Calculated properties

At the PBEsol on r2SCAN+rVV10 geometries level, an unsupported 6-cation-layer (001) slab cleaved from ferroelectric o-Hf0.5Zr0.5O2 (Pca21) (polar axis c, Hf and Zr in alternate planes, 1×2 cell, with 2 × (OH⁻ added on the positive face and H⁺ added on the negative face), doped with 2 La for Hf and 1 O vacancy per 53 Å² cell, dopants in the outermost cation layer at the polarization's positive face) (remark: the same calculation in r2SCAN+rVV10 missed its lab check; includes a lasting rearrangement of the host; the doped film is only metastable with the dopants in the middle) shows a ΔE_seg referenced to the film's central layers (negative if exothermic) of -1.015 eV per La. At the PW6B95-D3(BJ)//ωB97X-D3(BJ) level, the product complex of the gas-phase ligand exchange Ta((CH3)3CN)(N(CH3)2)3 + Si2H6 → TaH((CH3)3CN)(N(CH3)2)2 + CH3N(CH3)SiH2SiH3 (singlet) (remark: not checked against measurements) shows a H(298 K) − ΣH(free reactants, 298 K) of -7.2 kJ mol⁻¹. At the transition-state theory on r2SCAN+rVV10 level, the reaction Mo(MeCp)(CO)2(NO) → O* + C8H7MoNO2* (Mo(MeCp)(CO)2(NO) = dicarbonyl(methylcyclopentadienyl)(nitrosyl)molybdenum) on bare Cu(111) (0.88 nm² cell, gas at 10 Pa) (remark: this method missed its lab check on sticking probabilities; with estimated vibrations) shows an Arrhenius parameter E_a for the rate constant from the adsorbed state at 250 °C of 0.67 eV, a log10(ν / s⁻¹) of the reaction out of the adsorbed state at 250 °C of 12.4, a decadic logarithm of the rate coefficient in s⁻¹ for reaction out of the adsorbed state at 250 °C of 6.0, a log k_b (base 10, backward reaction, s⁻¹) at 250 °C of -5.5 and a log10 of the probability of reaction per gas-surface collision at 250 °C of -0.7. According to optB88-vdW//r2SCAN+rVV10, the reaction HfCpCl3 → Hf(C5H5)Cl2* + Cl* (HfCpCl3 = trichloro(cyclopentadienyl)hafnium) on amorphous Ta2O5 with 4.7 OH per 100 Å² of surface (1.27 nm² cell) (remark: r2SCAN+rVV10 missed its lab check on barriers; one patch of a glass that a learned potential made; the saddle may be that of another motion; the slab has a lower form) has a saddle-point energy relative to the isolated reactants of -1.08 eV.